First-principles data

WMo (space group Cmme, no. 67), at 3 GPa | GGA-PBEsol | distance from tungsten to the furthest atom in its first coordination sphere: 2.728 Å | change in cell volume: -0.961 %
Ta₂WMo₂ (space group Fmmm, no. 69), (001) biaxial strain, ε = +3% | GGA-PBEsol | distance from tungsten to the furthest atom in its first coordination sphere: 2.864 Å | out-of-plane strain normal to (001): -2.803 %
W₂MoN₃ (space group Imm2, no. 44), (001) biaxial strain, ε = -1.2% | r²SCAN | distance from tungsten to the furthest atom in its first coordination sphere: 2.214 Å | out-of-plane strain normal to (001): 0.885 %
orthorhombic tungsten diphosphide, (001) biaxial strain, ε = -2.4% | GGA-PBE | distance from tungsten to the furthest atom in its first coordination sphere: 2.496 Å | out-of-plane strain normal to (001): 1.773 %
HfWTi₂O₈ (space group Pmmm, no. 47), (001) biaxial strain, ε = +2.4% | GGA-PBEsol | distance from tungsten to the furthest atom in its first coordination sphere: 2.006 Å | out-of-plane strain normal to (001): -1.116 %
WMoN2 (space group Pmm2), +0.75% uniaxial strain along [010] | r²SCAN | distance from tungsten to the furthest atom in its first coordination sphere: 2.199 Å | average lateral strain: -0.198 %
W2MoSi6 (space group C222), +3% biaxial strain in the (001) plane | GGA-PBEsol | distance from tungsten to the furthest atom in its first coordination sphere: 2.744 Å | out-of-plane strain normal to (001): -1.794 %
W3MoO12 (space group Pmm2), +1.6% biaxial strain in the (001) plane | GGA-PBEsol | distance from tungsten to the furthest atom in its first coordination sphere: 1.918 Å | out-of-plane strain normal to (001): -1.320 %
WMo3Te8 (space group Imm2), -0.5% uniaxial strain along [100] | rev-vdW-DF2 | distance from tungsten to the furthest atom in its first coordination sphere: 2.735 Å | average lateral strain: 0.092 %
W2S3Se (space group Cm), at 2 GPa | PBE+D3(BJ) | distance from tungsten to the furthest atom in its first coordination sphere: 2.524 Å | change in cell volume: -3.390 %
Ta₃W₂C₅ (space group Immm, no. 71), (001) biaxial strain, ε = -1% | GGA-PBE | distance from tungsten to the furthest atom in its first coordination sphere: 2.237 Å | out-of-plane strain normal to (001): 0.717 %